At the DFT-r2SCAN level, Lu4Pd3PtSi4 (space group C2, monoclinic) shows a formation energy of -1.0 eV per atom.
At the PET-OMat-S (machine-learned potential) level, Ta2VFe (space group Pm-3m, cubic) shows a formation energy of -0.1 eV per atom.